Simulation summary

CuWO₃ (space group C2/m, No. 12) by DFT (r2SCAN) → theoretical density 7.59 g/cm^3, formation energy with respect to competing phases 242 meV/atom, cohesive energy Ec 5.69 eV atom⁻¹
MnCo3 (space group Immm), (100) surface by DFT (r2SCAN) → work function Φ 3.8 eV
FeGa₂Al (space group P4₂nm, No. 102) by DFT (r2SCAN) → theoretical density 5.98 g/cm^3, formation energy with respect to competing phases 4 meV/atom, cohesive energy Ec 3.63 eV atom⁻¹
CoPd₂CuGe₂ (space group C2/m, No. 12) by DFT (r2SCAN) → atomic volume 14 Å³ per atom
TiSe2S (space group P21/m), (10-3) surface by r²SCAN+rVV10 → surface energy σ 0.2 J/m²
Zr₃NbFe₈(210) slab (space group P4̄m2, No. 115) by r²SCAN+rVV10 → surface energy σ 2.8 J/m²
Zr₂P₃NO₁₃ (space group Cc, No. 9), start: HSE06 by GW (G0W0 from HSE06) → calculated Eg 5.0 eV
Ca7Ni20H23 (space group I4/mmm) by DFT-PBEsol → theoretical density 5.46 g/cm^3
Li₄SrIn₄Ge₄ (space group P3̄m1, No. 164) by DFT (r2SCAN) → ΔEf -0.4 eV atom⁻¹
Sc3N (space group R-3) by DFT (r2SCAN) → largest atom-resolved magnetic moment 0.25 Bohr magnetons, volume magnetization μ0M 0.00 T, modulus of the electron spin polarization P(EF) 0.00 %, E(lowest non-FM order) − E(FM) -13 meV per magnetic atom
HoMnPS (space group P3m1) by r²SCAN+rVV10 (remark: 4f moments left out) → largest atom-resolved magnetic moment 3.94 Bohr magnetons, volume magnetization μ0M 0.00 T, E(lowest non-FM order) − E(FM) -184 meV per magnetic atom
FeMoO₃ (space group R3̄, No. 148) by r²SCAN+U → ΔEf -1.8 eV atom⁻¹